1. Si(100)-(2×1) surface with one NH₂ and one H per dimer and all NH₂ groups aligned on one side of the row, reaction Si-H* + Hf(MeCp)2Me(OMe) → Si-Hf(MeCp)2(OMe)* + CH4 (Hf(MeCp)2Me(OMe) = methoxo(methyl)bis(methylcyclopentadienyl)hafnium), in-plane cell area 1.18 nm²: HSE06-D3(BJ)//r²SCAN+rVV10 (remark: not checked against measurements) reaction energy between isolated reactants and isolated products -0.95 eV, ΔEr for non-interacting reactants going to non-interacting products, with the surface annealed -1.15 eV
2. TiN(100) (clean surface), reaction C4H10N* → C4H9N + H* at a full inhibitor layer of butylamine (bound by BuNH2 → C4H10N* + ½ H2; 5.6 per nm²), in-plane cell area 1.78 nm²: transition-state theory on rev-vdW-DF2//r²SCAN+rVV10 (remark: r2SCAN+rVV10 missed its lab check on layers' densities and losses) kB T² d ln k_fwd/dT at 250 °C 0.96 eV, decadic logarithm of the rate constant for the forward step in s⁻¹ at 250 °C 3.4, log10 kr (reverse reaction, kr in s⁻¹) at 250 °C 12.4, Arrhenius-form activation energy for release of the gaseous product from the surface at 250 °C 1.04 eV, lg(k_des/s⁻¹) for gaseous product desorption, T = 250 °C 8.5
3. bare Cu(111), reaction [C3H7O]* + HfCp(NMe2)3 → NMe2* + [C3H7O]Hf(C5H5)(NMe2)2 (HfCp(NMe2)3 = (cyclopentadienyl)tris(dimethylamido)hafnium) at a full inhibitor layer of isopropanol (bound by iPrOH → C3H7O* + ½ H2; 3.4 per nm²), less one molecule per cell,, 1.48 nm² cell: rev-vdW-DF2//r²SCAN+rVV10 (remark: not checked against measurements) reaction energy to the adsorbed products, relative to the separated reactants -0.76 eV, reaction energy between isolated reactants and isolated products -0.05 eV
4. bare Ru(0001) slab, reaction Ru(EtCp)2 → C14H17Ru* + H* (by C-H scission; Ru(EtCp)2 = bis(ethylcyclopentadienyl)ruthenium) at a full inhibitor layer of 1-hexene (bound by BuCHCH2 → C6H11* + ½ H2; 4.4 per nm²), less one molecule per cell,, at a gas pressure of 10 Pa, in a 1.57 nm² simulation cell: transition-state theory on rev-vdW-DF2//r²SCAN+rVV10 (remark: not checked against measurements; an unconfirmed saddle; assumes that the H is carried off; with estimated vibrations) lg(r_net / s⁻¹) per site, competing pathways excluded, T = 150 °C 1.8, lg(r_net / s⁻¹) per site, competing pathways excluded, T = 250 °C 1.1, lg(r_net / s⁻¹) per site, competing pathways excluded, T = 350 °C 0.7
5. bare Mo(110) slab, reaction MoCl5 → MoCl4* + Cl* at a full inhibitor layer of octylphosphonic acid (bound by OctPO3H2 → PC8H18O3* + ½ H2; 5.9 per nm²), at a gas pressure of 10 Pa, in a 1.54 nm² simulation cell: transition-state theory on optB88-vdW//r²SCAN+rVV10 (remark: not checked against measurements; from a constrained structure, not a true saddle; the adsorbed precursor is ionized, so this holds only at about one per cell; with estimated vibrations) log10(k/s⁻¹) from the adsorbed state at 400 °C -52.8
6. bare W(110) slab, MoF6 adsorbed on a full inhibitor layer of ethanol (bound by EtOH → C2H5O* + ½ H2; 6.7 per nm²), less one molecule per cell,, in-plane cell area 1.48 nm²: rev-vdW-DF2//r²SCAN+rVV10 (remark: not checked against measurements; the adsorbed precursor is ionized, so this holds only at about one per cell; the reference layer relaxed to a lower form) non-dissociative adsorption energy (negative if bound) -1.59 eV
7. amorphous WO3 with 4.1 OH per nm² (a model of tungsten's native oxide), MoO2Cl2 adsorbed on a full inhibitor layer of trimethoxy(propyl)silane (bound by Si(nPr)(OMe)3 + H* → SiC5H13O2* + CH4O; 2.0 per nm²), 1.46 nm² cell, gas at 10 Pa: transition-state theory on r²SCAN+rVV10 (remark: not checked against measurements; one patch of a glass that a learned potential made; with estimated vibrations) log10 of the equilibrium fractional coverage by the intact molecule at 400 °C, ignoring reactions -8.6
8. a-Al₂O₃ with 7.2 F/nm², reaction F* + HfCl4 → Cl* + HfFCl3 at a full inhibitor layer of aniline (bound by aniline → aniline*; 0.9 per nm²), at a gas pressure of 10 Pa, in a 1.11 nm² simulation cell: transition-state theory on rev-vdW-DF2//r²SCAN+rVV10 (remark: not checked against measurements; in the adsorbed product the ligand only bridges to the surface; one patch of a glass that a learned potential made; the slab has a lower form; with estimated vibrations) lg(r_net / s⁻¹) per site, competing pathways excluded, T = 150 °C 4.0, lg(r_net / s⁻¹) per site, competing pathways excluded, T = 250 °C 4.0, lg(r_net / s⁻¹) per site, competing pathways excluded, T = 350 °C 3.9
9. a-HfO₂ with 6.7 F/nm², reaction HfCl4 → HfCl3* + Cl*, at a gas pressure of 10 Pa, in a 1.19 nm² simulation cell: transition-state theory on ωB97M-V//r²SCAN+rVV10 (remark: r2SCAN+rVV10 missed its lab check on sticking probabilities; a lower path may exist; an unconfirmed saddle; one patch of a glass that a learned potential made; the saddle may be that of another motion; the slab has a lower form; with estimated vibrations) log10 kr (reverse reaction, kr in s⁻¹) at 250 °C 7.7
10. amorphous MoO₃ with an OH density of 4.1 nm⁻², as a model of native Mo oxide, H2 adsorbed on a full inhibitor layer of ethanol (bound by EtOH + OH* → C2H5O* + H2O; 3.4 per nm²), in-plane cell area 1.46 nm²: r²SCAN+rVV10 (remark: this method missed its lab check on layers' densities and losses; one patch of a glass that a learned potential made) non-dissociative adsorption energy (negative if bound) -0.15 eV
11. AlN(0001), with NH2 on three in four of the top Al atoms and NH3 on the rest, carrying the product of Mo(C6H6)2 → Mo(C6H6)* + C6H6, H2 adsorbed, in-plane cell area 1.00 nm²: HSE06-D3(BJ)//r²SCAN+rVV10 (remark: not checked against measurements; its electronic state is in doubt; the polar slab has an unscreened field; the precursor's own reaction is doubtful) non-dissociative adsorption energy (negative if bound) -0.07 eV
12. amorphous Si₃N₄ with 4.3×10¹⁴ cm⁻² NH₂ and 4.3×10¹⁴ cm⁻² NH, reaction N-H* + HfCp(NMe2)3 → N-Hf(C5H5)(NMe2)2* + HNMe2 (HfCp(NMe2)3 = (cyclopentadienyl)tris(dimethylamido)hafnium), at a gas pressure of 10 Pa, in a 1.16 nm² simulation cell: transition-state theory on optB88-vdW//r²SCAN+rVV10 (remark: r2SCAN+rVV10 missed its lab check on sticking probabilities; a lower, reacted state exists; its edge-sharing tetrahedra may be unusually reactive; one patch of a glass that a learned potential made; the slab has a lower form) Arrhenius activation energy Ea with the adsorbed state as initial state, T = 250 °C 0.57 eV, log10(k/s⁻¹) from the adsorbed state at 250 °C 5.6, log10 kr (reverse reaction, kr in s⁻¹) at 250 °C 10.1, log10 γ (γ = reaction probability per collision) at 250 °C -2.4
13. OH-terminated wz-CoO(0001), 5.7 bridge-bonded OH per nm², a model for cobalt's native oxide, reaction Ru(PhEt)(Et-chd) → C16H21Ru* + H* (by C-H scission, and then H2O leaves to the gas, taking the surface's OH with it; Ru(PhEt)(Et-chd) = (1-ethyl-1,4-cyclohexadiene)(ethylbenzene)ruthenium), at a gas pressure of 10 Pa, in a 1.40 nm² simulation cell: transition-state theory on rev-vdW-DF2//r²SCAN+rVV10 (remark: this method missed its lab check on sticking probabilities; a lower path may exist; crowded by its periodic images; this method nearly closes the oxide's gap; with estimated vibrations) log10(k/s⁻¹) from the adsorbed state at 250 °C 2.0
14. amorphous SiO₂ surface with an OH density of 4.1 nm⁻², reaction C2F3O2* + H2 → CF3COOH + H* at a full inhibitor layer of CF3COOH (bound by CF3COOH + OH* → C2O2F3* + H2O; 3.4 per nm²), in-plane cell area 1.45 nm²: ωB97M-V//r²SCAN+rVV10 (remark: r2SCAN+rVV10 missed its lab check on layers' densities and losses; one patch of a glass that a learned potential made; the slab has a lower form) barrier height measured from the adsorbed state 2.10 eV, apparent barrier (transition state vs. separated reactants) 1.98 eV, reaction energy to the adsorbed products, relative to the separated reactants 0.55 eV, reaction energy between isolated reactants and isolated products 1.04 eV, byproduct desorption energy, E_des 0.49 eV
15. hydroxylated monoclinic ZrO2(-111), with 4.5 bridging OH per nm², carrying the product of O-H* + Ru(EtCp)(dmpd) → O-Ru(EtCp)* + Hdmpd, reaction Ru(EtCp)* + H2 → RuH* + EtCpH, in-plane cell area 1.33 nm²: rev-vdW-DF2//r²SCAN+rVV10 (remark: not checked against measurements; a barrierless path may exist; from a constrained structure, not a true saddle) apparent barrier (transition state vs. separated reactants) 0.21 eV
16. H/Si₀.₅Ge₀.₅(100)-(2×1) (two H per dimer, one on each atom), reaction Ge-H* + Hf(NEtMe)4 → Ge-Hf(NEtMe)3* + HNEtMe (Hf(NEtMe)4 = tetrakis(ethylmethylamido)hafnium), in-plane cell area 1.22 nm²: optB88-vdW//r²SCAN+rVV10 (remark: r2SCAN+rVV10 missed its lab check on barriers; crowded by its periodic images; one random arrangement of the alloy) barrier height measured from the adsorbed state 0.30 eV, apparent barrier (transition state vs. separated reactants) -0.79 eV
17. clean distorted cubic-phase TaN(100), reaction HfCp(NMe2)3 → C11H22HfN3* + H* (by C-H scission, on the surface's metal atoms; HfCp(NMe2)3 = (cyclopentadienyl)tris(dimethylamido)hafnium), at a gas pressure of 10 Pa, in a 1.54 nm² simulation cell: transition-state theory on rev-vdW-DF2//r²SCAN+rVV10 (remark: this method missed its lab check on sticking probabilities; a structure isn't fully relaxed; its electronic state is in doubt; the ideal slab's distortion is peculiar to this cell; with estimated vibrations) log10 kr (reverse reaction, kr in s⁻¹) at 250 °C -2.5, log10 γ (γ = reaction probability per collision) at 250 °C 0.0
18. bare Rh(111) slab, reaction MoO2Cl2 → MoOCl2* + O* at a full inhibitor layer of butanethiol (bound by BuSH → C4H9S* + ½ H2; 7.0 per nm²), less one molecule per cell,, at a gas pressure of 10 Pa, in a 0.99 nm² simulation cell: transition-state theory on r²SCAN+rVV10 (remark: not checked against measurements; an unconfirmed saddle; r2SCAN+rVV10's magnetism here may be an artefact; the product can fall back, so it assumes a further step that takes 1 s; the reference layer relaxed to a lower form; with estimated vibrations) lg(r_net / s⁻¹) per site, competing pathways excluded, T = 250 °C -19.3, lg(r_net / s⁻¹) per site, competing pathways excluded, T = 400 °C -17.9, lg(r_net / s⁻¹) per site, competing pathways excluded, T = 550 °C -17.0